Calculated properties

* the gas-phase reaction BiCl2(OtBu) → BiCl2 + OtBu: PBE0-D3(BJ) reactant Bi-O distance to the leaving group 2.020 Å, total WMBO to the leaving ligand 0.82, k$_{rel}$ (relaxed force constant) of the bond undergoing dissociation 293 N/m, net Bader charge on the leaving group in the reactant -0.55 e, ΔE$_{elec}$ for dissociation into unrelaxed fragments 280 kJ mol⁻¹
* gas-phase reaction BiH2(OEt) → BiH2 + OEt: PBE0-D3(BJ) reactant Bi-O distance to the leaving group 2.063 Å, total WMBO to the leaving ligand 0.77, k$_{rel}$ (relaxed force constant) of the bond undergoing dissociation 272 N/m, net Bader charge on the leaving group in the reactant -0.58 e, ΔE$_{elec}$ for dissociation into unrelaxed fragments 250 kJ mol⁻¹
* gas-phase reaction Bi(OtBu)3 → Bi(OtBu)2 + OtBu: PBE0-D3(BJ) reactant Bi-O distance to the leaving group 2.075 Å, total WMBO to the leaving ligand 0.69, k$_{rel}$ (relaxed force constant) of the bond undergoing dissociation 238 N/m, net Bader charge on the leaving group in the reactant -0.61 e, ΔE$_{elec}$ for dissociation into unrelaxed fragments 295 kJ mol⁻¹